Calculated properties

Crystal & Symmetry & Case & Theory & Remark & Result & lab value \\
\hline
Sn5C3Ge2 & P3m1 & neutral Ge vacancy (site 1 of 2), 30-atom cell, from the pure elements & PBEsol & - & formation energy E_f -1.18 eV & - \\
CdHgZn2Te4 & I-4 & - & HSE06 & - & directionally averaged hole effective mass (harmonic mean) 0.189 m₀; HgZnTe2–CdZnTe2 mixing energy (I-42d endmembers as reference) 0.572 meV per atom & - \\
InNiGe & F-43m & - & vdW-DF3-opt2 & - & calculated E_gap 0.00 eV & - \\
Cu4InSn2Bi & Pmm2 & - & PBEsol & - & polycrystalline longitudinal sound velocity 3.890 km s⁻¹; shear sound speed (polycrystalline) 2.004 km s⁻¹; elastic-constant Debye temperature TD 251.1 K & - \\
VSnS4 & P2/c & - & HISS & - & maximum spin magnetic moment on a single atom 1.070 μB & - \\
RuRh4Pt7 & P-3m1 & - & optB88-vdW & - & density of states within about 0.4 eV of the Fermi energy 1.526 states/eV per atom & - \\
BaSrBi2Cu2S6 & Amm2 & - & PET-OMat-S (machine-learned potential) & - & Γ-point frequency of the computational cell's topmost phonon branch 270.9 cm^-1; BaBiCuS3–SrBiCuS3 mixing energy (Cmcm endmembers as reference) 2.746 meV per atom & - \\
Ca3ScTi2O9 & P-3m1 & - & HSE06 & - & average volume per atom 12.1 A^3/atom & - \\
V2FeGa & Ama2 & (110) surface, 9.3 Å thick & PBEsol & - & workfunction 4.41 eV & - \\
yttrium tantalate & Pmn2_1 & (100) surface, 10.6 Å thick & r2SCAN+SOC & doubtful: the cells may differ in a second way, such as a distortion that only some of them made, so their differences needn't come from the stated change & calculated E_gap 3.23 eV & bulk YTaO4 (phase not stated): optical gap = 5.1 eV (absorbance spectrum) \\
RhPdZnAl & P4mm & (110) surface, 8.5 Å thick & PBEsol & - & workfunction 4.90 eV & - \\
TaW5Mo2 & I4/mmm & neutral Mo vacancy (VMo), 32-atom cell, μi = μi(pure element) & r2SCAN+SOC & - & formation energy E_f 4.31 eV & - \\
MgZn5O6 & C2/m & neutral O vacancy (VO) (next to 6 Zn), 36-atom cell, μi = μi(pure element) & HSE06 & - & formation energy E_f 4.47 eV & - \\
MnCo6P4 & P-6m2 & - & PBEsol+DMFT & - & largest lasting magnetic moment of any d shell in the paramagnetic regime 3.556 μB; largest instantaneous d-electron local moment 3.705 μB & - \\
LaAsS & Pnma & (010) surface, 5.9 Å film & PET-OMat-S (machine-learned potential) & - & γ_surf 1.13 J/m^2 & - \\
Ta2NbSe3 & R32 & - & r²SCAN & - & density ρ 10.84 g cm⁻³; average nearest-neighbor distance ⟨dNN⟩ 2.633 angstrom; a-axis length 5.923 angstrom; unit cell dimension c 10.47 angstrom; average distance from Nb to its 6 nearest neighbors 2.637 angstrom; average distance from Ta to its 6 nearest neighbors 2.633 angstrom & - \\
WC-type tungsten mononitride & - & Re dopant on a W site (ReW), substituted fraction x = 1/18 & PBEsol & - & substitution energy E_sub 0.99 eV & - \\
Pb4SSe3 & C2/m & (010) surface, 10.7 Å thick & HISS & - & calculated direct band gap 0.967 eV & - \\
Nb2AlC MAX phase & P6_3/mmc & Sb dopant on an Al site (SbAl), substituted fraction x = 1/8 & PET-OMAD-S (machine-learned potential) & - & substitution energy E_sub 0.22 eV & - \\
SbAsO3 & - & neutral As antisite on the Sb site (AsSb) in a sheet, 30-atom cell, μi = μi(pure element) & r²SCAN & - & formation energy E_f 0.40 eV & - \\
In2HfSiO7 & Cm & - & HSE06 & doubtful & directionally averaged hole effective mass (harmonic mean) 2.399 m₀ & - \\
ScZrP2 & R-3m & neutral Zr vacancy (VZr), periodic cell with 52 atoms & optB88-vdW & - & density of states within about 0.4 eV of the Fermi energy 0.312 states/eV per atom & - \\
Fe2Ni3Cu & P4/mmm & - & r²SCAN & - & density of states within about 0.4 eV of the Fermi energy 0.661 states/eV per atom; spin polarisation near the Fermi level -56.90 %; maximum spin magnetic moment on a single atom 2.868 μB & - \\
Ag2GaSnSe4 & I-4 & neutral Ag vacancy (VAg) (site 2 of 2), 40-atom cell, μi = μi(pure element) & PBEsol & - & formation energy E_f -0.36 eV & - \\